Computed values

We ran HSE06 + a hydrogenic model with r²SCAN's band mass on interstitial Na in 3C-SiC in F-43m (remark: a lower state may be missing; this method missed its lab check) and found that its (+1/0) donor level above the valence band is 2.19 eV and its (+1/0) donor level below the conduction band is 0.04 eV.

When Lu_Hf in ferroelectric orthorhombic HfO2 (net spin 1 μB at charge 0 and 0 μB at charge -1) is calculated with DD-r²SCAN (remark: the same atoms are lower as another defect; the host itself traps this carrier about as well), the (0/-1) acceptor level above the valence band is 0.98 eV and the (0/-1) acceptor level below the conduction band is 5.90 eV.

We ran DFT (r2SCAN) on Rh_In in bixbyite In2O3 (in its lowest form at each charge) (remark: not checked against measurements) and found that its (+2/+1) double donor level above the valence band is 0.13 eV, its dε(+2/+1)/dP, referenced to the VBM is -13 meV/GPa and its rate of change with pressure of EC − ET for the (+2/+1) level is 46 meV/GPa.

When the (Va_C + As_C) complex in diamond (C) (in its lowest form at each charge) is calculated with DD-r²SCAN, the (0/-1) acceptor level above the valence band is 1.45 eV, the dε(0/-1)/dP, referenced to the VBM is -1 meV/GPa and the rate of change with pressure of EC − ET for the (0/-1) level is 6 meV/GPa.

When Sb_Mo in rhombohedral MoS2 is calculated with hybrid DFT (HSE06) (remark: may be too deep; this method missed its lab check), the (0/-1) acceptor level above the valence band is 0.16 eV and the (0/-1) acceptor level below the conduction band is 1.18 eV.

When Rh on Ga's site in β-Ga2O3 in C2/m (on the 4i site with 6 O neighbours at a mean 2.00 Å) is calculated with hybrid DFT (HSE06) (remark: less sure for a partly filled d or f shell; the carriers may be the host's own; a charge may not be stable; the host's gap may be too narrow), the (+2/+1) double donor level above the valence band is 0.31 eV and the (+2/+1) double donor level below the conduction band is 3.91 eV.

When P_N in beta-Si3N4 (on the N site with 3 Si neighbours at a mean 1.74 Å, net spin 1 μB at charge -1 and 0 μB at charge -2, in a metastable form at charge -2) is calculated with DD-r²SCAN (remark: one charge is never the lowest (negative U)), the (-1/-2) double acceptor level above the valence band is 5.87 eV and the (-1/-2) double acceptor level below the conduction band is 1.08 eV.

We ran DFT (r2SCAN) on Mo_i in alpha-GaN (net spin 2 μB at charge +2 and 1 μB at charge +1) (remark: this method missed its lab check) and found that its (+2/+1) double donor level above the valence band is 1.91 eV and its (+2/+1) double donor level below the conduction band is 0.46 eV.